| compound | symmetry | functional | computed E$_{g}$ [eV] |
|---|---|---|---|
| ScAlCO | R$\bar{3}$m | DFT-HSE06 | 1.19 |
| CsGaP2 | P212121 | DFT-HSE06 | 2.48 |
| GaGeSe | P6$_{3}$mc | HSE06 with spin-orbit coupling | 1.00 |
| In7B6Se6 | R-3 | DFT-r2SCAN | 0.37 |
| SnGe$_{2}$N$_{4}$ | R$\bar{3}$m | DD-RSH-CAM with spin-orbit coupling | 3.44 |
| Ga$_{2}$Se$_{5}$ | I4/m | r2SCANh | 2.41 |
| Cd$_{2}$GaNbO$_{6}$ | P2$_{1}$/c | r2SCANh | 4.04 |
| Ba$_{2}$Zn$_{5}$Ga$_{3}$ | Amm2 | DFT-r2SCAN | 0.00 |
| Zn$_{3}$CoS$_{4}$ | P$\bar{4}$3m | DFT-HSE06 | 3.33 |
| BaNiO3 | Pnma | DFT-r2SCAN | 1.68 |
| Na2InAlSn4 | C2 | DFT-r2SCAN | 0.50 |
| AgGeS | P$\bar{3}$m1 | HSEsol | 0.00 |